First-principles data

compound, symmetry, functional, electron band mass [m₀]
Cs₂Au₂I₃Br₃, "Fmm2, no. 42", PBE+D3(BJ), 0.21